Calculated properties

We ran DFT (PBEsol) on hexagonal Nb2CuAl3 in P63/mmc and found that its elastic stiffness constant C33 is 320.5 GPa, its elastic stiffness constant C44 is 108.8 GPa and its ν_VRH is 0.213. When tetragonal CdZnSi2As4 in I-4 is calculated with DFT-LDA, the elastic stiffness constant C33 is 102.3 GPa, the elastic stiffness constant C44 is 51.54 GPa, the ν_VRH is 0.278, the longitudinal acoustic velocity (polycrystalline average) is 5.033 km s⁻¹, the polycrystalline transverse sound velocity is 2.789 km s⁻¹ and the θ_D from elastic constants is 328.7 K. We ran DFT (PBEsol) on rhombohedral V7W6 in R-3m and found that its elastic stiffness constant C33 is 416.2 GPa, its elastic stiffness constant C44 is 89.07 GPa, its ν_VRH is 0.335, its longitudinal acoustic velocity (polycrystalline average) is 5.463 km s⁻¹, its polycrystalline transverse sound velocity is 2.723 km s⁻¹ and its θ_D from elastic constants is 375.1 K. We ran DFT (PBEsol) on Ta3V2C5 in I4/mmm and found that its elastic stiffness constant C33 is 701.8 GPa, its elastic stiffness constant C44 is 181.3 GPa, its ν_VRH is 0.224, its longitudinal acoustic velocity (polycrystalline average) is 7.384 km s⁻¹, its polycrystalline transverse sound velocity is 4.403 km s⁻¹ and its θ_D from elastic constants is 668.8 K. We ran DFT (PBEsol) on BaAgGa3 in I4mm and found that its elastic stiffness constant C33 is 85.88 GPa, its elastic stiffness constant C44 is 36.65 GPa, its ν_VRH is 0.289, its longitudinal acoustic velocity (polycrystalline average) is 3.728 km s⁻¹, its polycrystalline transverse sound velocity is 2.031 km s⁻¹ and its θ_D from elastic constants is 239.8 K. We ran DFT (PBEsol) on rhombohedral NiAuSn6 in R-3 and found that its elastic stiffness constant C33 is 75.86 GPa, its elastic stiffness constant C44 is 22.32 GPa, its ν_VRH is 0.377, its longitudinal acoustic velocity (polycrystalline average) is 3.347 km s⁻¹, its polycrystalline transverse sound velocity is 1.486 km s⁻¹ and its θ_D from elastic constants is 174.4 K. When tetragonal Ca4Ga2N in I41/amd is calculated with DFT (PBEsol), the elastic stiffness constant C33 is 75.29 GPa, the elastic stiffness constant C44 is 35.54 GPa, the ν_VRH is 0.217, the longitudinal acoustic velocity (polycrystalline average) is 5.322 km s⁻¹, the polycrystalline transverse sound velocity is 3.200 km s⁻¹ and the θ_D from elastic constants is 373.7 K. We ran DFT (PBEsol) on tetragonal ZrPt2Si2 in P4/nmm and found that its elastic stiffness constant C33 is 317.0 GPa, its elastic stiffness constant C44 is 79.16 GPa, its ν_VRH is 0.346, its longitudinal acoustic velocity (polycrystalline average) is 5.064 km s⁻¹, its polycrystalline transverse sound velocity is 2.459 km s⁻¹ and its θ_D from elastic constants is 327.0 K. We ran N12 on MgLaIrSi2 in I-4m2 and found that its elastic stiffness constant C33 is 233.2 GPa, its elastic stiffness constant C44 is 101.7 GPa, its ν_VRH is 0.257, its longitudinal acoustic velocity (polycrystalline average) is 5.582 km s⁻¹, its polycrystalline transverse sound velocity is 3.192 km s⁻¹ and its θ_D from elastic constants is 404.4 K. We ran DFT (PBEsol) on rhombohedral RhNiSi4 in R-3m and found that its elastic stiffness constant C33 is 274.2 GPa, its elastic stiffness constant C44 is 47.53 GPa, its ν_VRH is 0.367, its longitudinal acoustic velocity (polycrystalline average) is 6.585 km s⁻¹, its polycrystalline transverse sound velocity is 3.021 km s⁻¹ and its θ_D from elastic constants is 421.0 K. We ran DFT (PBEsol) on tetragonal V8Mo in I4/mmm and found that its elastic stiffness constant C33 is 327.7 GPa, its elastic stiffness constant C44 is 26.22 GPa, its ν_VRH is 0.398, its longitudinal acoustic velocity (polycrystalline average) is 6.141 km s⁻¹, its polycrystalline transverse sound velocity is 2.530 km s⁻¹ and its θ_D from elastic constants is 360.9 K. When tetragonal HfW3N2 in P4mm is calculated with HSE12, the elastic stiffness constant C33 is 564.7 GPa, the elastic stiffness constant C44 is 153.3 GPa and the ν_VRH is 0.269. We ran DFT (PBEsol) on rhombohedral La2IrAg in R-3m and found that its elastic stiffness constant C33 is 63.71 GPa, its elastic stiffness constant C44 is 29.46 GPa, its ν_VRH is 0.332, its longitudinal acoustic velocity (polycrystalline average) is 3.110 km s⁻¹, its polycrystalline transverse sound velocity is 1.561 km s⁻¹ and its θ_D from elastic constants is 172.3 K. When rhombohedral Co3Ga2Al2 in R-3m is calculated with r2SCAN meta-GGA, the elastic stiffness constant C33 is 311.6 GPa, the elastic stiffness constant C44 is 49.07 GPa, the ν_VRH is 0.298, the longitudinal acoustic velocity (polycrystalline average) is 6.170 km s⁻¹, the polycrystalline transverse sound velocity is 3.312 km s⁻¹ and the θ_D from elastic constants is 472.2 K. When rhombohedral scandium(III) telluride in R-3c is calculated with r2SCAN meta-GGA, the elastic stiffness constant C33 is 87.17 GPa, the elastic stiffness constant C44 is 33.26 GPa, the ν_VRH is 0.283, the longitudinal acoustic velocity (polycrystalline average) is 4.113 km s⁻¹, the polycrystalline transverse sound velocity is 2.262 km s⁻¹ and the θ_D from elastic constants is 240.2 K. We ran DFT (PBEsol) on rhombohedral Au6Cu7 in R-3m and found that its elastic stiffness constant C33 is 278.7 GPa, its elastic stiffness constant C44 is 19.76 GPa, its ν_VRH is 0.418, its longitudinal acoustic velocity (polycrystalline average) is 3.700 km s⁻¹, its polycrystalline transverse sound velocity is 1.391 km s⁻¹ and its θ_D from elastic constants is 195.1 K. We ran DFT (PBEsol) on PtPd4Se8 in R-3m and found that its elastic stiffness constant C33 is 63.91 GPa, its elastic stiffness constant C44 is 13.62 GPa and its ν_VRH is 0.343. We ran DFT (PBEsol) on rhombohedral In12SeS3 in R-3m and found that its elastic stiffness constant C33 is 56.75 GPa, its elastic stiffness constant C44 is 25.77 GPa, its maximum zone-centre phonon frequency ω_max of the modelled cell is 186.6 cm^-1, its mixing energy relative to In3Se and In3S in the R-3m structure is 2.826 meV per atom, its ν_VRH is 0.329 and its longitudinal acoustic velocity (polycrystalline average) is 3.067 km s⁻¹. We ran r2SCAN meta-GGA on tetragonal Cs3InBr4 in I4/mmm and found that its elastic stiffness constant C33 is 32.14 GPa, its elastic stiffness constant C44 is 2.53 GPa, its ν_VRH is 0.327, its longitudinal acoustic velocity (polycrystalline average) is 2.334 km s⁻¹, its polycrystalline transverse sound velocity is 1.183 km s⁻¹ and its θ_D from elastic constants is 110.3 K. When trigonal Mo2Ru3Ni in P3m1 is calculated with DFT (PBEsol), the elastic stiffness constant C33 is 524.8 GPa, the elastic stiffness constant C44 is 125.3 GPa, the ν_VRH is 0.317, the longitudinal acoustic velocity (polycrystalline average) is 6.354 km s⁻¹, the polycrystalline transverse sound velocity is 3.291 km s⁻¹ and the θ_D from elastic constants is 459.6 K. We ran DFT (PBEsol) on hexagonal BaIrGa2 in P63/mmc and found that its elastic stiffness constant C33 is 98.23 GPa, its elastic stiffness constant C44 is 26.93 GPa, its ν_VRH is 0.331, its longitudinal acoustic velocity (polycrystalline average) is 3.606 km s⁻¹, its polycrystalline transverse sound velocity is 1.811 km s⁻¹ and its θ_D from elastic constants is 212.6 K. When Fr3Ag3Sb2 in R-3m is calculated with r2SCAN meta-GGA, the elastic stiffness constant C33 is 32.80 GPa, the elastic stiffness constant C44 is 7.50 GPa, the ν_VRH is 0.344, the longitudinal acoustic velocity (polycrystalline average) is 1.963 km s⁻¹, the polycrystalline transverse sound velocity is 0.957 km s⁻¹ and the θ_D from elastic constants is 94.01 K. When tetragonal YZrCu4Si4 in P4/mmm is calculated with DFT (PBEsol), the elastic stiffness constant C33 is 240.3 GPa, the elastic stiffness constant C44 is 95.32 GPa and the ν_VRH is 0.263. We ran DFT (PBEsol) on tetragonal Ni6SiS2 in I4mm and found that its elastic stiffness constant C33 is 284.4 GPa, its elastic stiffness constant C44 is 71.53 GPa, its ν_VRH is 0.317, its longitudinal acoustic velocity (polycrystalline average) is 6.196 km s⁻¹, its polycrystalline transverse sound velocity is 3.209 km s⁻¹ and its θ_D from elastic constants is 470.3 K.